TiCdPAs [R3m], neutral Ti-site vacancy, biaxially strained by +1% in the (0001) plane (ordered-cell indices), supercell of 32 atoms, chemical potentials of the pure elements by PET-OMat-S (machine-learned potential) → ΔEf 1.98 eV
indium monoselenide [Pnnm], (010) face, 22.1 Å thin film by GGA-PBEsol → surface energy γ 0.58 J m⁻²
SnTiS3Se [P3m1], substitutional Br on the Se site, site fraction 1/4 by r²SCAN (remark: doubtful: the moment doesn't fit the electron count, so bands are partly filled on this k-mesh) → net spin magnetic moment per cell 0.863 μB, maximum local spin moment 0.261 μB
GaInCu2O4 [Pnnm] by SevenNet-l3i5+D3(BJ) (machine-learned potential) → isotropic shear modulus μ (Hill approximation) 45.01 GPa, VRH Young's modulus 122.7 GPa, ν_VRH 0.363
MoWGeSi3 [Amm2] by GGA-PBEsol → formation enthalpy -0.41 eV atom⁻¹
Zr2Hf3 [C2/m], (001) face, 21.7 Å thin film by GGA-PBE → theoretical VBM–CBM gap 0.00 eV
ZnHgMgS3 [P3m1], (11-20) face, 7.9 Å thin film by LDA → E_vac − E_CBM 4.51 eV
Pt2GeSi [P21/m], (010) face, 5.5 Å thin film by GGA-PBE → work function Φ 4.74 eV